crystal  space group  functional  result
V₈C₇  P4₃32, no. 212  DFT (r2SCAN)  nearest neighbours (V–C) 1.91 Å
Mo₁₅S₁₉  P6₃/m, no. 176  DFT (r2SCAN)  nearest neighbours (Mo–S) 2.40 Å
Mo3SCl7  P3m1  r²SCAN+U+rVV10  nearest neighbours (Mo–S) 2.45 Å; nearest neighbours (Mo–Cl) 2.48 Å
MgZnSe2  P-4m2  r²SCAN+rVV10  nearest neighbours (Zn–Se) 2.46 Å; nearest neighbours (Mg–Se) 2.55 Å
KRh2P2  I4/mmm  DFT (r2SCAN)  nearest neighbours (Rh–P) 2.33 Å; nearest neighbours (K–P) 3.42 Å
SbAs₂  C2/m, no. 12  r²SCAN+rVV10  nearest neighbours (As–As) 2.47 Å; nearest neighbours (Sb–As) 2.73 Å
Mg₂HgTe₃  Cc, no. 9  r²SCAN+rVV10  nearest neighbours (Mg–Te) 2.78 Å; nearest neighbours (Hg–Te) 2.83 Å
Sr4Cr3O10  I4/mmm  r²SCAN+U  nearest neighbours (Cr–O) 1.87 Å; nearest neighbours (Sr–O) 2.52 Å
Li₂C₂O₂N₈·4H₂O  P-1, no. 2  r²SCAN+rVV10  nearest neighbours (O–H) 0.97 Å; nearest neighbours (O–N) 1.30 Å; nearest neighbours (N–N) 1.31 Å; nearest neighbours (C–N) 1.33 Å; nearest neighbours (Li–O) 2.03 Å
RbTlZrS₃  P2₁/m, no. 11  r²SCAN+rVV10  nearest neighbours (Zr–S) 2.43 Å; nearest neighbours (Tl–S) 2.90 Å; nearest neighbours (Rb–S) 3.18 Å
Sr₂CoO₂Br₂  I4/mmm, no. 139  r²SCAN+U+rVV10  nearest neighbours (Co–O) 2.04 Å; nearest neighbours (Sr–O) 2.60 Å; nearest neighbours (Co–Br) 2.90 Å
AgMg2AlTe4  I-42m  r²SCAN+rVV10  nearest neighbours (Al–Te) 2.62 Å; nearest neighbours (Mg–Te) 2.78 Å; nearest neighbours (Ag–Te) 2.81 Å
Ta₆C₃N  R3, no. 146  DFT (r2SCAN)  nearest neighbours (Ta–N) 2.14 Å; nearest neighbours (Ta–C) 2.15 Å
ZrMnRh₂  P4/mmm, no. 123  DFT (r2SCAN)  nearest neighbours (Mn–Rh) 2.74 Å; nearest neighbours (Zr–Rh) 2.74 Å
SiTe₂  P2₁/c, no. 14  r²SCAN+rVV10  nearest neighbours (Si–Te) 2.52 Å
CsLiGeSe₃  C2/m, no. 12  r²SCAN+rVV10  nearest neighbours (Ge–Se) 2.25 Å; nearest neighbours (Li–Se) 2.57 Å; nearest neighbours (Cs–Se) 3.64 Å
Y₆CN₂  C2/m, no. 12  r²SCAN+rVV10  nearest neighbours (Y–N) 2.40 Å; nearest neighbours (Y–C) 2.46 Å
Nb₂NiSe₄S₂  C2/m, no. 12  r²SCAN+rVV10  nearest neighbours (Ni–Se) 2.31 Å; nearest neighbours (Nb–S) 2.50 Å
Mn₃Cl₇F  Cm, no. 8  r²SCAN+U+rVV10  nearest neighbours (Mn–F) 2.13 Å; nearest neighbours (Mn–Cl) 2.29 Å
Fe2RhSe4  C2/m  r²SCAN+rVV10  nearest neighbours (Fe–Se) 2.43 Å; nearest neighbours (Rh–Se) 2.53 Å
Cu₂PuBr₈  C2/m, no. 12  r²SCAN+rVV10  nearest neighbours (Cu–Br) 2.35 Å; nearest neighbours (Pu–Br) 2.76 Å
CuPt₃O₈  R-3m, no. 166  r²SCAN+rVV10  nearest neighbours (Pt–O) 1.99 Å; nearest neighbours (Cu–O) 2.03 Å
ZrAuGa  P-6m2  DFT (r2SCAN)  nearest neighbours (Au–Ga) 2.56 Å; nearest neighbours (Zr–Au) 2.89 Å; nearest neighbours (Zr–Ga) 2.89 Å
BaSr₃Ir  P2₁, no. 4  r²SCAN+rVV10  nearest neighbours (Ba–Ir) 2.80 Å; nearest neighbours (Sr–Ir) 2.91 Å